Computed values

[mTASK] Hf2Sn2PtSe10, As substituting for Se (site 3 of 10) in a sheet, 10% As: work function = 5.68 eV
[DFT (LDA)] Sr3Al3SiGeNbO14 (P3): formation energy = -3.22 eV/atom